## CaPdCoP2 in I-4m2
DFT (PBE) results
V/N: 15.6 Å3/atom

## CoPdGeSi in Pmm2, no. 25, at the lattice parameters of CoNiGeSi
WC results
N(E) within ~0.2 eV of EF: 0.491 states/eV per atom
mean Fermi speed: 3.518 10⁵ m/s
largest local spin magnetic moment μ_spin: 0.134 μB

## Hf3NbN4 in Pm-3m, no. 221
AM05 results
theoretical energy band gap: 0.00 eV

## MoPI in P-6m2, no. 187
r2SCAN+rVV10 results
N(E) within ~0.2 eV of EF: 0.533 states/eV per atom
spin polarisation near the Fermi level: 46.18 %
largest local spin magnetic moment μ_spin: 1.725 μB

## Ni3Al4 in C2/m, no. 12, under +2.25% shear between [001] and [010]
EAM (force field) results
E_strained − E_unstrained: 1.063 meV per atom
σ_shear: 1.088 GPa

## WMoO4 in P-6m2, no. 187
PBE+U+D3(BJ) results
remark: without LO-TO splitting
highest Γ-point phonon frequency: 729 cm⁻¹

## MgGeC2N4 in C2/m, no. 12
DFT (PBE) results
mh* (harmonic average over directions): 0.388 mₑ

## Pb3Zr2SnO9 in Cm, no. 8
DFT (PBEsol) results
remark: doubtful
mh* (harmonic average over directions): 0.959 mₑ

## HfMoN in Pmn21, no. 31
PET-OMAD-S (machine-learned potential) results
lowest zone-centre optic mode frequency (negative when imaginary): 112.2 cm⁻¹

## Na2InPb in F-43m
PBEsol+D3(BJ) results
N(E) within ~0.2 eV of EF: 0.579 states/eV per atom
mean Fermi speed: 6.806 10⁵ m/s

## CoNiC2O6 in R-3, -0.8% biaxial strain in the (10-10) plane
PET-OMat-S (machine-learned potential) results
V/N: 9.4 Å3/atom

## NbV2O6 in P-3m1, on the lattice of NbZr2O6
r2SCAN+D3(BJ)-ATM results
spin polarisation near the Fermi level: 100 %
largest local spin magnetic moment μ_spin: 1.350 μB

## PbTi2HfO6 in P4/mmm, no. 123
DFT (PBE) results
theoretical energy band gap: 0.00 eV

## K5AgTe3 in P-62m, no. 189, at 1 gigapascals
DFT (PBEsol) results
volume strain εV: -8.103 %

## GeSiCSn in Cm, no. 8, +1.5% biaxial strain parallel to (001)
r2SCAN meta-GGA results
distance from carbon to the furthest atom in its first coordination sphere: 1.874 angstrom
lattice strain perpendicular to the (001) planes: -0.919 %

## ZnTeO4, two-dimensional crystal
HSE06@PBE results
VBM depth below vacuum: 9.58 eV